Computed values

HSE06 gives monoclinic GaCdAgTe₂Se (No. 9) a formation energy of -0.50 eV per atom. HSE06 predicts that rhombohedral AgSc₅SeS₇ (No. 160) has a formation energy of -1.88 eV per atom. r²SCAN predicts that trigonal Al₃B₃As₄Sb₂ (No. 156) has a formation energy of 0.03 eV per atom. MACE-MPA-0 (machine-learned potential) gives orthorhombic GaAlNiY (No. 36) a formation energy of -0.65 eV per atom. PBEsol gives FeCo3Ge (Cmcm) a formation energy of -0.13 eV per atom. MACE-MPA-0 (machine-learned potential) gives orthorhombic SnIn₃Al₄Cu₄Sc₄ (No. 71) a formation energy of -0.29 eV per atom. TM gives orthorhombic Sn₂Mn₂Cu (No. 51) (remark: doubtful: it includes the strain energy of another functional's geometry) a formation energy of -0.03 eV per atom. vdW-DF3-opt1 predicts that La2Cu3Si (P63/mmc) (remark: doubtful: it includes the strain energy of another functional's geometry) has a formation energy of -0.33 eV per atom. r²SCAN predicts that trigonal Ni₅Pd₂Co₇ (No. 156) (remark: doubtful: it includes the strain energy of another functional's geometry) has a formation energy of 0.07 eV per atom. WC predicts that monoclinic AlIn₂ScN₄ (No. 6) (remark: doubtful: it includes the strain energy of another functional's geometry) has a formation energy of -0.77 eV per atom. r²SCAN gives hexagonal GaHf₂N (No. 194) a formation energy of -1.22 eV per atom. mBEEF predicts that trigonal VCaRbCl₆ (No. 149) (remark: doubtful: it includes the strain energy of another functional's geometry) has a formation energy of -2.12 eV per atom.